When an O-vacancy defect near the Hf0.5Zr0.5O2(100) (orthorhombic)/Al2O3 (amorphous) interface (site in the amorphous Al2O3 film, 5.1 Å off interface 1, CN = 3 (Al)) is calculated with DFT-HSE06 (remark: one site in one model; shallow levels aren't counted; a nearby site is lower; a lower state of another sort isn't counted; a lower structure may be missing), the stable charge state with the Fermi level at the VBM of orthorhombic Hf0.5Zr0.5O2 is 2 e and the favoured charge state with the Fermi level at the conduction band edge of orthorhombic Hf0.5Zr0.5O2 is 0.00 e.
We ran HISS on an O vacancy with added N near the interface of orthorhombic Hf0.5Zr0.5O2(100) on amorphous SiO2 (depth into orthorhombic Hf0.5Zr0.5O2 from interface 1: 0.3 Å) (remark: one site in one model; shallow levels aren't counted; the passivant doesn't stay bonded at the defect; includes a wider rearrangement of the stack; a more oxidized form may be more stable; its depth differs with its charge) and found that its stable charge state with the Fermi level at the VBM of orthorhombic Hf0.5Zr0.5O2 is 5 e.